Calculated properties

## cubic perovskite CsCdF3 (Pm-3m)
rSCAN results
theoretical electronic band gap: 4.1 eV

## defect chalcopyrite ZnAl2Se4
PBEsol results
polycrystalline shear modulus in the Voigt-Reuss-Hill approximation: 25.67 GPa
Hill-averaged Young's modulus: 64.15 GPa
C11: 62.67 GPa
C12: 30.15 GPa
C13: 33.45 GPa

## tetragonal TaMo (P4/nmm), 4/4 superlattice
r2SCAN results
V/N: 17 A^3/atom

## rhombohedral ordered Ge0.5Si0.5C (R3m)
PET-MAD-S 1.6 (machine-learned potential) results
V/N: 11 A^3/atom

## trigonal CsRbPdC2 (P3m1)
PBE results
V/N: 29 A^3/atom

## A15 V3Si (Pm-3n)
PET-OMAD-S (machine-learned potential) results
remark: without LO-TO splitting
highest phonon wavenumber at q = 0 (without LO–TO splitting): 353 cm^-1

## orthorhombic CaSn (Cmcm)
PET-OMAD-S (machine-learned potential) results
polycrystalline shear modulus in the Voigt-Reuss-Hill approximation: 22.30 GPa
Hill-averaged Young's modulus: 56.07 GPa
νH: 0.257
vL (polycrystal): 3.893 km s⁻¹
polycrystalline transverse sound velocity: 2.226 km s⁻¹
elastic Debye temperature θD: 238.9 K

## clausthalite (PbSe), -1.6% isotropic strain within the (001) plane
PBE results
remark: doubtful: the gap is so narrow that the bands may be crossed or inverted
theoretical electronic band gap: 0.1 eV
measured: unstrained PbSe (cubic, Fm-3m): band gap = 0.28 eV (298 K)

## Ga2AlP3 (I-4m2)
PBE results
theoretical electronic band gap: 1.6 eV

## trigonal ordered Hg0.5Zn0.5Se (P3m1)
PBEsol results
mass density: 6.880 g/cm3
average nearest-neighbour interatomic distance: 2.503 Å
unit-cell parameter a: 4.145 Å
cell parameter along the c axis: 6.877 Å
avg. NN distance at the Hg site (4 neighbors): 2.628 Å

## Heusler TiFe2Sn (Fm-3m)
PBEsol results
remark: without LO-TO splitting
highest phonon wavenumber at q = 0 (without LO–TO splitting): 272 cm^-1

## fluorite-type PtGa2 (Fm-3m), at 6 GPa
r2SCAN results
electronic density of states near the Fermi level (within about 0.2 eV): 0.338 states/eV per atom
average vF: 11.71 10⁵ m/s
Drude ħω_p (rms average over x, y and z): 8.704 eV
bulk resistivity × MFP, directional mean: 7.915 10⁻¹⁶ Ω m²

## rhombohedral ScInAl2N4 (R3m)
PBEsol results
K0: 223 GPa

## β-NaN3
PBEsol results
static k value: 5
measured: static permittivity = 6.4

## half-Heusler ScNiSb (F-43m), +2.25% isotropic strain within the (001) plane
vdW-DF-cx results
V/N: 19 A^3/atom

## tetragonal ordered RuGe0.5Si0.5 (P4/mmm)
LDA (VWN) results
average vF: 8.879 10⁵ m/s